DFT results

Crystal; Space group; System; Theory; Remark; Result
single H atom trapped in an O vacancy in amorphous InGaZnO₄, cooled at 270 K/ps; -; mean over 3 sites with 2 In + 1 Ga + 1 Zn around the site; DFT-HSE06; "a learned potential made the glass; not checked against measurements; the RPA puts such levels lower in energy; leaves out sites that trap nothing; some of its traps are shallow in r2SCAN, and may ionise in a larger cell"; "transition level (+/-) below Ec -0.73 eV; energy of the conduction band minimum relative to the (+1/-1) transition level, after any downhill hop at each charge -0.79 eV"
acetylacetone (enol) adsorbed on α-cristobalite SiO2(101) with 4.9 F per nm²; -; coverage 0.61 per nm², intact; rev-vdW-DF2//r2SCAN+rVV10; not checked against measurements; adsorption energy (negative if bound) -0.47 eV
H(ads) on tetragonal MoSi₂(112) with Si termination and 9.7 N(ads) per nm² already present; -; 1.24 nm² surface supercell; optB88-vdW//rev-vdW-DF2; "the same calculation in rev-vdW-DF2 missed its lab check on clean surfaces; the surface itself rearranges; the layer rearranges into a lower form than its reference; may include a further rebuilding of the surface"; "reaction energy of formation from gaseous H₂ -0.71 eV; adsorption energy relative to that on the clean surface (positive = destabilized) -0.17 eV"
amorphous InGaO_x (In/Ga = 2/1); -; "O atom (bonded to 3 In and 1 Ga; 2.09 Å from the defect) at interstitial H (charge -1; as a hydroxyl; nearest metals In at 2.4 Å, In at 2.5 Å, In at 2.6 Å, Ga at 2.8 Å and In at 3.1 Å)"; DFT-r2SCAN; "such values missed their lab check; a learned potential made the glass; the structure isn't a minimum in HSE06; it may ionize in a larger cell; metals trap two of the electrons, and in HSE06 such forms are almost never as stable as charge +1"; "¹⁷O NMR quadrupolar coupling parameter C_Q 3.44 MHz; electric field gradient asymmetry parameter 0.42"
NH₂- and H-passivated Si(100)-2×1 (one of each per dimer, NH₂ lining one side of the row and H the other); -; "surface N atom (bonded to 2 H and Si, and to Hf of the adsorbate; level with the adsorbate-free surface's top heavy atom; one of 2 alike) beside intact adsorbed HfCl4, coverage 0.85 × 10¹⁴ cm⁻²"; r2SCAN ΔSCF on r2SCAN+rVV10 geometries; its lab check passed, but had no case like this; N 1s binding energy (referenced to the vacuum level of the adsorbate-free surface, calibrated to one measured line) 403.08 eV
AlF* + H* → HF* + Al* on Al₃Ta(110) (Al termination); -; -; rev-vdW-DF2; a lower path, on which other bonds change too, may exist; "aluminum-fluorine distance in the activated complex (bond being broken) 1.98 Å; d(F–H) at the transition state for the incipient bond 1.20 Å; imaginary frequency of the transition state (magnitude, rigid slab) 986 cm⁻¹; q_Bader(ads) at the TS -0.23 e; zero-point energy correction to the forward activation energy -0.08 eV"
amorphous InZnO_x (In/Zn = 1/3); -; "O atom (bonded to 2 In and 2 Zn; 2.89 Å from the defect) at an O vacancy (charge 0; the missing O was bonded to 2 In and 2 Zn; nearest metals Zn at 1.6 Å, Zn at 1.8 Å, In at 1.9 Å, In at 2.8 Å and Zn at 2.9 Å)"; HSE06 on r2SCAN geometries; "such values missed their lab check; a learned potential made the glass"; ¹⁷O NMR quadrupolar coupling parameter C_Q -3.14 MHz
HfO₂; Pca2₁; Si_Hf–Oᵢ center, energetically preferred configuration in each charge state; DFT-HSE06; "the supercell may bias an open shell's anisotropy; not checked against measurements"; "(+1/0) charge transition level above the VBM at -1.5% hydrostatic volume change 1.198 eV; (+1/0) charge transition level above the VBM at +1.5% hydrostatic volume change 1.227 eV; Fermi level above EV at which the stable charge state changes between +1 and 0, with -2% biaxial strain in the (001) plane 1.215 eV; Fermi level above EV at which the stable charge state changes between +1 and 0, with +2% biaxial strain in the (001) plane 1.228 eV; defect level E(+1/0) − Ev, uniaxially stressed along [100] to -1% strain 1.155 eV; defect level E(+1/0) − Ev, uniaxially stressed along [100] to +1% strain 1.266 eV"
a-In–Ga–Zn–O with cation ratio In:Ga:Zn = 5:1:3; -; O atom (neighbours Zn at 1.99 Å (which has 5 O), In at 2.16 Å (5 O), In at 2.18 Å (6 O), In at 2.28 Å (5 O)), non-defective cell, melt-quench realization 3, spectrum broadened by 1 eV, photon energies calibrated using the experimental ZnO peak; r2SCAN with a full core hole; "not checked against measurements; a learned potential made the glass"; "O K-edge absorption cross section at the 1st of 3 peaks 0.97 Mb; X-ray absorption cross-section σ at the 2nd of 3 O K-edge peaks 0.72 Mb; photoabsorption cross-section σ at the 3rd of 3 O K-edge peaks 0.76 Mb"
amorphous Al₂O₃ with 7.2 OH/nm²; -; "reaction O-H* + Mo(PhEt)2 → O-Mo(PhEt)(PhEt·H)* (Mo(PhEt)2 = bis(ethylbenzene)molybdenum) at a full inhibitor layer of acetylacetone (enol) (bound by Hacac + OH* → C5H7O2* + H2O; 3.6 per nm²), less one molecule per cell,, 1.11 nm² surface unit cell"; rev-vdW-DF2//r2SCAN+rVV10; "not checked against measurements; one patch of a glass that a learned potential made; the slab has a lower form"; adsorbed-product state energy with respect to the isolated reactants 1.54 eV
polar dissociation of an isolated GeCl₃I molecule to GeCl₂I⁺ and Cl⁻ by electron impact; -; -; PBE0-D3(BJ)//ωB97X-D3(BJ); not checked against measurements; thermochemical reaction threshold ΔE(0 K) 8.26 eV
bare W(110) surface; -; "reaction Ru(tmm)(CO)3 → Ru(tmm)(CO)3* (between the inhibitors; Ru(tmm)(CO)3 = tricarbonyl(trimethylenemethane)ruthenium) at a full inhibitor layer of ethanol (bound by EtOH → C2H5O* + ½ H2; 6.7 per nm²), less one molecule per cell,, cell footprint 1.48 nm², gas pressure set to 10 Pa"; transition-state theory on optB88-vdW//r2SCAN+rVV10; "not checked against measurements; a structure isn't fully relaxed; from a constrained structure, not a true saddle; the inhibitors move aside, over an unknown barrier; the reference layer relaxed to a lower form; the top may be a constrained point on the way into the layer; with estimated vibrations"; "log10 of the net rate per site in s⁻¹ at 150 °C, ignoring competing reactions -14.6; log10 of the net rate per site in s⁻¹ at 250 °C, ignoring competing reactions -12.4; log10 of the net rate per site in s⁻¹ at 350 °C, ignoring competing reactions -10.9"
monoclinic ZrO₂; -; Cᵢ defect, charge +3, spin 1/2, about C1 symmetry, nucleus: Zr with 7 O at 2.02 to 2.37 Å, 4.56 Å from the atom with the most spin; r2SCAN on HSE06 geometries; "this charge is never the stable one; the isotropic part lacks core polarization; in a test radical the isotropic part was over 25% off the all-electron value"; anisotropic component (A∥ − A_iso)/2 of the ⁹¹Zr hyperfine tensor -0.94 MHz
rutile TiO₂; P4₂/mnm; Sc_Ti defect; DFT-r2SCAN; -; "nearest-neighbor Sc-O distance (charge state +1) 1.97 Å; off-center distance of the Sc dopant, charge state +1 0.30 Å"
C₆H₅N₃ binding to [Mn(H₂O)₆]²⁺ in water (giving [Mn(C₆H₅N₃)(H₂O)₅]²⁺ + H₂O); -; ligand, in any protonation state: benzotriazole; r2SCAN-D4/SMD//B3LYP-D4 with 12 explicit outer waters; "the same calculation in ωB97M-V/SMD missed its lab check; the method's mean absolute error on like measurements is 1.9 log units"; log10 of the association constant at 25 °C 0.3
iridium interstitial in amorphous Ta₂N; -; largest-void insertion with ionic relaxation, mean of the per-site values; DFT-r2SCAN; "not checked against measurements; a learned potential made the glass"; incorporation energy with respect to bulk Ir -0.71 eV
tetragonal Hf₀.₂₅Zr₀.₇₅O₂ (P42/nmc); -; cell and ions relaxed to zero stress, single Zr₂₄Hf₈O₆₄ SQS cell; HSE06 on r2SCAN+rVV10 geometries; not checked against measurements; "highest occupied level relative to that of the polar Pca2_1 phase, aligned at the anions -0.21 eV; ΔE_CBM vs polar Pca21 phase (anion alignment) -0.01 eV"
Mo(110) with a terrace Cl coverage of 5.4 nm⁻²; -; etch step *MoCl2 + *Cl → MoCl3(g) (the Mo is an adatom, and takes Cl from the terrace), surface unit cell of 1.12 nm²; r2SCAN+rVV10; "not checked against measurements; the open-shell product is less sure"; "reaction energy including product desorption 5.10 eV; E_des of the product from its lowest-energy adsorbed state found 4.68 eV"
polar o-HfO₂ with 6.25% of the cations replaced by Y, placed by filling adjacent cation planes normal to its b axis in turn, and 1.56% of the O sites vacant for compensation; -; no external stress, supercell composition Hf₃₀Y₂O₆₃; DFT-r2SCAN; -; "a-axis lattice constant 5.263 Å; b-axis length 5.046 Å; unit-cell edge c 5.085 Å"
elementary step *CH + *O → *C + *OH over Ru(101̄5); -; -; optB88-vdW//rev-vdW-DF2; the same calculation in rev-vdW-DF2 missed its lab check; Ea relative to separately adsorbed reactants 1.19 eV
bare Co(0001); -; "band of the wag of CH2 bonded to C and S (mixed with the rock of CH3 bonded to C; one mode per cell) at the reacting site after the step EtSH → SEt* + H* (EtSH dissociates at a bond to H), 0.8 nm² cell"; r2SCAN+rVV10; "such values missed their lab check in r2SCAN+rVV10; the product may have lower forms"; "harmonic vibrational wavenumber ν̃ 1240 cm⁻¹; harmonic band position after H → D exchange 983 cm⁻¹"
bcc Ta(110) / bcc W(110) junction; -; layers bottom-up, max. strain 2.1%, close-packed directions parallel; DFT-PBEsol; "the same calculation in r2SCAN missed its lab check; an idealized interface"; work of adhesion of W on Ta 6.59 J/m²
the reaction C2H4* → CH2CH* + H* on Ir(211); -; -; RPBE//rev-vdW-DF2; not checked against measurements; energy change of the surface reaction, each species adsorbed on its own -0.34 eV
the reaction Al(C2H5)2(Cp)* → Al(C2H5)(Cp)* + C2H5* on Al/Ir-terminated IrAl(110); -; -; rev-vdW-DF2; -; "aluminum-carbon distance in the activated complex (bond being broken) 3.54 Å; imaginary frequency of the transition state (magnitude, rigid slab) 60 cm⁻¹; q_Bader(ads) at the TS -0.05 e; zero-point energy correction to the forward activation energy -0.08 eV"
bare Cu(111) surface; -; "reaction HfCp(NMe2)3 → C11H22HfN3* + H* (by C-H scission; HfCp(NMe2)3 = (cyclopentadienyl)tris(dimethylamido)hafnium) at a full inhibitor layer of diethyl sulfide (bound by Et2S → C4H9S* + ½ H2; 2.7 per nm²), less one molecule per cell,, cell footprint 1.48 nm², gas pressure set to 10 Pa"; transition-state theory on rev-vdW-DF2//r2SCAN+rVV10; "not checked against measurements; an unconfirmed saddle; with estimated vibrations"; "activation energy for reaction out of the adsorbed state from the Arrhenius equation at 250 °C 0.69 eV; log k (base 10, k in s⁻¹) for the surface reaction from the adsorbed state at 250 °C 6.0; common logarithm of the rate coefficient for the reverse process (per second) at 250 °C 11.9; log10 of the fraction of impinging molecules that react at 250 °C -6.5"
isolated system of one neutral copper atom and one neutral barium atom; -; lowest electronic state found, head-on collision, vs. center-of-mass energy; scalar-relativistic CCSD(T); "not checked against measurements; less sure, as one determinant describes the pair poorly"; "r_min(E = 3 eV) 1.893 Å; r_min(E = 10 eV) 1.633 Å; r_min(E = 30 eV) 1.378 Å; r_min(E = 100 eV) 1.102 Å"
isolated Ir adatom on the clean, W-terminated WC(0001) surface; -; -; transition-state theory on r2SCAN+rVV10; "this method missed its lab check on barriers; the search for paths was incomplete; a saddle lies slightly off the traced path"; "surface-diffusion hop rate per path, lowest-barrier direction, 25 °C 0.064 s⁻¹; surface-diffusion hop rate per path, lowest-barrier direction, 100 °C 35 s⁻¹; surface-diffusion hop rate per path, lowest-barrier direction, 250 °C 45000 s⁻¹; surface-diffusion hop rate per path, lowest-barrier direction, 400 °C 2.4e+06 s⁻¹"
Si(001)-(2×1) with spectator H adatoms and a single As atom buried directly below the reaction site; -; reaction Cl* + H* → HCl(g) (recombinative desorption) at the two atoms of one dimer (Si-Cl and Si-H), surface cell area 2.36 nm²; r2SCAN+rVV10; not checked against measurements; pre-desorption reaction energy (to adsorbed products) 1.98 eV
amorphous Si₃N₄, surface groups: 4.3 NH₂/nm² + 4.3 NH/nm²; -; "reaction [C4H7O2]* + Ru(tmm)(CO)3 → [C4H7O2]Ru(tmm)(CO)2* + CO (Ru(tmm)(CO)3 = tricarbonyl(trimethylenemethane)ruthenium) at a full inhibitor layer of butanoic acid (bound by nPrCOOH + NH2* → C4H7O2* + NH3; 4.3 per nm²), less one molecule per cell,, 1.16 nm² surface unit cell"; ωB97M-V//r2SCAN+rVV10; "not checked against measurements; an unconfirmed saddle; its edge-sharing tetrahedra may be unusually reactive; one patch of a glass that a learned potential made; the slab has a lower form"; "apparent activation energy relative to the separated reactants 1.34 eV; reaction barrier from the adsorbed state 2.00 eV"
TiSi₂; Fddd; interstitial chlorine diffusion, in its stable configuration Cl displaces one Si atom and occupies its site, shortest axis a, longest axis c, slowest diffusion, along [010]; PBEsol + harmonic transition-state theory on rescaled r2SCAN geometries and vibrations; "not checked against measurements; most of the impurity would be trapped at vacancies, so a measured diffusivity would be lower"; "log10 of the diffusion coefficient in m²/s at 100 °C -25.4; log10 of the diffusion coefficient in m²/s at 400 °C -17.0; log10 of the diffusion coefficient in m²/s at 800 °C -13.2; diffusion activation energy Q (from the slope of the Arrhenius plot at 400 °C) 1.39 eV; log₁₀[D₀/(m² s⁻¹)] at 400 °C -6.7"
OH-covered Cu₂O(100) (5.6 bridging OH per nm²), a model for native Cu oxide; -; "reaction O-H* + MoCl5 → O-MoCl4* + HCl at a full inhibitor layer of aniline (bound by aniline + OH* → C6H6N* + H2O; 4.2 per nm²), less one molecule per cell,, cell footprint 1.43 nm², gas pressure set to 10 Pa"; transition-state theory on r2SCAN+rVV10; "not checked against measurements; an unconfirmed saddle; the adsorbed precursor is ionized, so this holds only at about one per cell; with estimated vibrations"; "log10 of the net rate per site in s⁻¹ at 250 °C, ignoring competing reactions 1.7; log10 of the net rate per site in s⁻¹ at 400 °C, ignoring competing reactions 3.7; log10 of the net rate per site in s⁻¹ at 550 °C, ignoring competing reactions 3.9"